First-principles data

r2SCAN with half a core hole run on amorphous InGaZnO4, O atom (neighbours Zn at 2.02 Å (which has 4 O), In at 2.13 Å (5 O), In at 2.14 Å (6 O), In at 2.27 Å (6 O)), defect-free, quenched sample 2, 1 eV broadening, energy scale calibrated to ZnO's measured peak (remark: such values missed their lab check; a learned potential made the glass) finished: E_peak (O K-edge XAS, peak 5 of 5) = 545.5 eV